Simulation summary

With r2SCAN+D3(BJ), we obtain for VNb3Se10 (#6) a formation energy per atom of -0.6 eV atom⁻¹.

Calculations on GaInAg2Se4 (#82) with PBEsol yield a formation energy per atom of -0.3 eV atom⁻¹.

With optB88-vdW, we obtain for WHf2Si2Ge (#65) (remark: doubtful: it includes the strain energy of another functional's geometry) a formation energy per atom of -0.2 eV atom⁻¹.

Calculations on GaZnCu2Te4 (#39) with r²SCAN yield a formation energy per atom of -0.3 eV atom⁻¹.

With r²SCAN, we obtain for Ga2In2P3Sb (#8) a formation energy per atom of -0.3 eV atom⁻¹.

With optB88-vdW, we obtain for SnTaZrS6 (#8) a formation energy per atom of -1.2 eV atom⁻¹.

Calculations on Zr4NO (I41md) with HSE06 (remark: doubtful: it includes the strain energy of another functional's geometry) yield a formation energy per atom of -1.6 eV atom⁻¹.

With r²SCAN, we obtain for chalcopyrite MgSiAs2 a formation energy per atom of -0.4 eV atom⁻¹.

Calculations on MgRb2Br2Cl2 (#139) with r²SCAN yield a formation energy per atom of -2.1 eV atom⁻¹.

Calculations on NbIrLaO6 (#163) with PBEsol yield a formation energy per atom of -2.3 eV atom⁻¹.

Calculations on Sn5Se7 (P-3m1) with r2SCAN+rVV10 yield a formation energy per atom of -0.4 eV atom⁻¹.

With rev-vdW-DF2, we obtain for ZrSn2Se4Te2 (#164) a formation energy per atom of -0.6 eV atom⁻¹.

With PBEsol, we obtain for GaSeS (#53) (remark: doubtful: it relaxed to a cell whose proportions differ from the given one's by over 8%) a formation energy per atom of -0.5 eV atom⁻¹.

Calculations on Ag2Ce2O2TeS (#74) with PBEsol yield a formation energy per atom of -1.8 eV atom⁻¹.

Calculations on SnGe4Pb7 (#156) with r²SCAN yield a formation energy per atom of 0.3 eV atom⁻¹.

With HSE06, we obtain for Al5N3PSb (#160) (remark: doubtful: it includes the strain energy of another functional's geometry) a formation energy per atom of -0.8 eV atom⁻¹.